DFT results

compound & space group & method & result \\
\hline
Ba3 Mg8 Zn3 & Immm & r²SCAN & g(E$_{F}$) 0.59 per eV per atom \\
Nb4 Ta2 W1 & P$\bar{1}$ & r²SCAN & C$_{24}$ -0.1 GPa; C$_{25}$ -12.6 GPa; C$_{26}$ 5.0 GPa; C$_{34}$ 2.0 GPa; C$_{35}$ 13.3 GPa; C$_{36}$ -8.4 GPa \\